compound & symmetry & system & theory & result \\
\hline
tetragonal CoRh$_2$Sb & - & antimony-121 Mössbauer spectra & r2SCAN & isomer shift against InSb (Sb) 3.22 mm/s; quadrupole coupling (Sb) 2.86 mm/s; field gradient Vzz (Sb) -6.53 ×10²¹ V/m²; field gradient's asymmetry (Sb) 0.00 \\
MnSbSe$_4$ & P2/m & antimony-121 Mössbauer spectra & r2SCAN+rVV10 & isomer shift against InSb (Sb) -2.67 mm/s; quadrupole coupling (Sb) -1.04 mm/s; field gradient Vzz (Sb) 2.38 ×10²¹ V/m²; field gradient's asymmetry (Sb) 0.39 \\
Au$_4$Sr$_2$Ge$_3$Sb & P$\bar{4}$m2 & antimony-121 Mössbauer spectra & r2SCAN & isomer shift against InSb (Sb) -1.19 mm/s; quadrupole coupling (Sb) 4.31 mm/s; field gradient Vzz (Sb) -9.82 ×10²¹ V/m²; field gradient's asymmetry (Sb) 0.00 \\
MnSbS$_2$ & R$\bar{3}$m & antimony-121 Mössbauer spectra & r2SCAN & isomer shift against InSb (Sb) -5.31 mm/s; quadrupole coupling (Sb) -10.27 mm/s; field gradient Vzz (Sb) 23.4 ×10²¹ V/m²; field gradient's asymmetry (Sb) 0.00 \\
CsLi2Sb & Pmmn & 121Sb Mössbauer spectrum & r2SCAN+rVV10 & isomer shift against InSb (Sb) 1.68 mm/s; quadrupole coupling (Sb) -2.66 mm/s; field gradient Vzz (Sb) 6.07 ×10²¹ V/m²; field gradient's asymmetry (Sb) 0.49 \\
ordered CoSb$_{0.25}$As$_{0.75}$ & Pm & antimony-121 Mössbauer spectra & r2SCAN & isomer shift against InSb (Sb) 1.11 mm/s; quadrupole coupling (Sb) -5.36 mm/s; field gradient Vzz (Sb) 12.2 ×10²¹ V/m²; field gradient's asymmetry (Sb) 0.54 \\
SnSb2F8 & C2/m & 121Sb Mössbauer spectrum & r2SCAN+rVV10 & isomer shift against InSb (Sb) -7.67 mm/s; quadrupole coupling (Sb) 12.21 mm/s; field gradient Vzz (Sb) -27.8 ×10²¹ V/m²; field gradient's asymmetry (Sb) 0.84 \\
Sc$_4$C$_2$SbSe & P$\bar{6}$m2 & antimony-121 Mössbauer spectra & r2SCAN & isomer shift against InSb (Sb) -0.58 mm/s; quadrupole coupling (Sb) 15.19 mm/s; field gradient Vzz (Sb) -34.6 ×10²¹ V/m²; field gradient's asymmetry (Sb) 0.00 \\
manganese nickel antimonide (MnNi$_{14}$Sb) & P4/mmm & antimony-121 Mössbauer spectra & r2SCAN & isomer shift against InSb (Sb) 3.41 mm/s; quadrupole coupling (Sb) -1.00 mm/s; field gradient Vzz (Sb) 2.28 ×10²¹ V/m²; field gradient's asymmetry (Sb) 0.00 \\
La$_6$SbO$_{12}$ & R$\bar{3}$ & antimony-121 Mössbauer spectra & r2SCAN & isomer shift against InSb (Sb) 7.55 mm/s; quadrupole coupling (Sb) -2.39 mm/s; field gradient Vzz (Sb) 5.44 ×10²¹ V/m²; field gradient's asymmetry (Sb) 0.00 \\
gold antimonide (Au$_3$Sb) & Pm$\bar{3}$m & antimony-121 Mössbauer spectra & r2SCAN & isomer shift against InSb (Sb) -3.77 mm/s; quadrupole coupling (Sb) 0.00 mm/s \\
SbSe & Imm2 & antimony-121 Mössbauer spectra & r2SCAN+rVV10 & isomer shift against InSb (Sb) -4.54 mm/s; quadrupole coupling (Sb) 10.83 mm/s; field gradient Vzz (Sb) -24.7 ×10²¹ V/m²; field gradient's asymmetry (Sb) 0.36 \\